DFT results

According to DD-r2SCAN, the Ge_Si-V_C associate in 4H-silicon carbide [P63mc] (on the hexagonal site of Si and the quasi-cubic site of C, net spin 0 μB at charge 0 and 1 μB at charge -1, in a metastable form at charge -1) (remark: from an extrapolated curve; such barriers missed their lab check, and real ones can be far lower) has an electron capture barrier E_b (classical, CCD, initial charge state q = 0) of 0.02 eV and a classical hole capture barrier at charge -1 from the configuration coordinate diagram of 2.48 eV.
According to HSE06, the Si_Hf-W_Hf associate in m-hafnium oxide (net spin 1 μB at charge +1 and 2 μB at charge 0, in a metastable form at charge +1) (remark: the carrier changes its orbital on the way; the host also self-traps holes; from an extrapolated curve; such barriers missed their lab check, and real ones can be far lower) has a classical hole capture barrier at charge 0 from the configuration coordinate diagram of 1.59 eV.
At the r2SCAN level, As on N's site next to a vacancy of N in wurtzite GaN [P63mc] (net spin 0 μB at charge +3 and 1 μB at charge +2, in a metastable form at charge +2) (remark: one charge is never the lowest (negative U); one charge would lose its carrier to a band; such barriers missed their lab check, and real ones can be far lower) shows an electron capture barrier E_b (classical, CCD, initial charge state q = +3) of 0.81 eV, a nonradiative electron capture barrier in the Marcus approximation, charge state +3 before capture of 0.87 eV, a classical hole capture barrier at charge +2 from the configuration coordinate diagram of 0.23 eV and a hole capture barrier from Marcus theory (initial charge state +2) of 0.22 eV.
According to DD-r2SCAN, F_O in bixbyite yttrium oxide (net spin 1 μB at charge 0 and 0 μB at charge -1, in a metastable form at charge 0) (remark: it has rearranged away from the named sites; such barriers missed their lab check, and real ones can be far lower) has an electron capture barrier E_b (classical, CCD, initial charge state q = 0) of 0.09 eV and a nonradiative electron capture barrier in the Marcus approximation, charge state 0 before capture of 0.08 eV.